Calculated properties

r2SCAN+rVV10 gives a surface Si atom (bonded to 4 Ni and Si, and to N of the adsorbate; 0.2 Å above the adsorbate-free surface's top heavy atom) beside reacted SiMe3(NHSiMe3) (split into C3H9Si (on Si) and C3H10NSi (on Si)) on bare NiSi(010), in the setting Pnma, whose b is the shortest axis (coverage 0.44 per nm²) (remark: the thin slab distorts; the surface is metastable, as it has a lower form; other products may be lower) a shortest bond length Si-Ni of 2.27 Å, a longest bond length Si-Ni of 2.48 Å, a bond length Si-Si of 2.50 Å and a bond length Si-N (to the adsorbate) of 1.72 Å.